Simulation summary

Ti2AgAl3 intermetallic (space group Amm2, No. 38), V(Al)[0] center (site 3 of 3), 36-atom cell, from the pure elements / r2SCAN / formation energy: 2.48 eV
SnGe2 (space group Pmm2), neutral F interstitial, 24-atom cell, Sn-rich / BEEF-vdW (remark: doubtful: it includes the strain energy of another functional's geometry) / formation energy: -2.32 eV
SnGe2Si13 (space group Cm), neutral Si-on-Ge antisite (next to 1 Ge, 2 Si and 1 Sn), 32-atom cell, from the pure elements / PBEsol / formation energy: -0.01 eV
LiTl2GaF6 (lithium thallium gallium fluoride) (space group P-3m1, No. 164), Li(i)[0] center, 30-atom cell, from the pure elements / PBEsol / formation energy: 0.08 eV
InAlAsSb (space group Pmn21, No. 31), V(As)[0] center, 32-atom cell, from the pure elements / HSE06 (remark: doubtful: it includes the strain energy of another functional's geometry) / formation energy: 3.28 eV
ZnC (zinc carbide) (space group P-3m1, No. 164), V(Zn)[0] center, 36-atom cell, C-rich / r²SCAN+D3(BJ) (remark: doubtful) / formation energy: 0.98 eV
BaPtZn4 intermetallic (space group Pmma, No. 51), V(Ba)[0] center, 24-atom cell, from the pure elements / HSE06 (remark: doubtful: it includes the strain energy of another functional's geometry) / formation energy: 2.68 eV
Ga2B4As3Sb3 (space group P3m1, No. 156), V(Ga)[0] center (next to 4 As), 36-atom cell, from the pure elements / PBEsol+D3(BJ) (remark: doubtful: it includes the strain energy of another functional's geometry) / formation energy: 1.71 eV
Hf4PdCu intermetallic (space group P4/mmm, No. 123), V(Pd)[0] center, 54-atom cell, from the pure elements / MS-PBEl (remark: doubtful: it includes the strain energy of another functional's geometry) / formation energy: 2.36 eV
In5GaAl2As8 (indium gallium aluminum arsenide) (space group Pm, No. 6), V(In)[0] center (site 1 of 5), 32-atom cell, from the pure elements / HSE06 (remark: doubtful: it includes the strain energy of another functional's geometry) / formation energy: 4.32 eV
InGa7P2As6 (space group P1, No. 1), Ga(P)[0] center (site 2 of 2), 32-atom cell, from the pure elements / HSE06 (remark: doubtful: it includes the strain energy of another functional's geometry) / formation energy: 2.65 eV
Mg4Zn4S7Se (space group Pm, No. 6), V(S)[0] center (site 7 of 7), 32-atom cell, from the pure elements / HSE06 / formation energy: 4.33 eV
Hf3PdNiAuAl3 (space group P3, No. 143), V(Hf)[0] center, 27-atom cell, from the pure elements / r2SCAN / formation energy: 3.00 eV
ordered Ta1.75Nb0.25N (space group P3m1, No. 156), V(Nb)[0] center, 48-atom cell, from the pure elements / PBEsol / formation energy: 3.07 eV
Ti2Al intermetallic (space group P-62m, No. 189), V(Ti)[0] center (next to 6 Al and 6 Ti), 36-atom cell, Al-rich / SG4 (remark: doubtful: it includes the strain energy of another functional's geometry) / formation energy: 2.59 eV
CaLa2In intermetallic (space group P4/mmm, No. 123), V(Ca)[0] center, 32-atom cell, from the pure elements / WC (remark: doubtful: it includes the strain energy of another functional's geometry) / formation energy: 1.19 eV